Simulation summary

c-zirconium oxide by r²SCAN+SOC → average electron effective mass 0.85 m_e
Ni12Ca2As4P3 (No. 174) by PBE → magnetic moment per atom 0.00 μ_B/atom